DFT results

Task: estimate the Stillinger-Weber (force field) result for Hg5Zn3S7Se (space group P3m1) (-1% biaxial strain in the (11-20) plane).
Answer: strain energy 1.718 meV per atom and mean in-plane stress (negative in compression) -1.192 GPa

Task: estimate the PBE result for rhombohedral Ag2BrCl (space group R-3m, rhombohedral) ((0001) plane strained biaxially by +1.5%).
Answer: strain energy 1.049 meV per atom and mean in-plane stress (negative in compression) 0.508 GPa